r2SCAN run on WC-type niobium nitride (P-6m2, no. 187), Pd_Nb center, 1 out of 18 finished: cell parameter a = 2.961 Å, cell length c = 2.867 Å, average bond length at the dopant site (6 nearest neighbors) = 2.388 Å, ΔV/V (per-atom volumes) = 0.222 %
rVV10 run on Hf3V2Se10 (P-1, no. 2), S_Se center (site 4 of 5), 1 out of 20 finished: cell parameter a = 3.672 Å, b = 8.791 Å, cell length c = 11.47 Å, average bond length at the dopant site (3 nearest neighbors) = 2.508 Å, ΔV/V (per-atom volumes) = -0.349 %
PBEsol run on MnB2 (manganese diboride) (P6/mmm, no. 191), F_B center, 1 out of 16 finished: cell parameter a = 3.010 Å, cell length c = 2.933 Å, average bond length at the dopant site (3 nearest neighbors) = 2.044 Å, ΔV/V (per-atom volumes) = 3.335 %
r2SCAN run on Ca2Cu3ZnGa4 (P-4m2, no. 115) finished: cell parameter a = 4.171 Å, cell length c = 10.18 Å